| compound | case | functional | remark | ¹⁷O C_Q [MHz] |
|---|---|---|---|---|
| amorphous InGaZnO4 (cooled at 270 K/ps) | O atom (bonded to 2 In and 2 Zn at 1.97 to 2.19 Å), defect-free, quenched sample 5 | LAK on r2SCAN geometries | such values missed their lab check; a learned potential made the glass | -1.84 |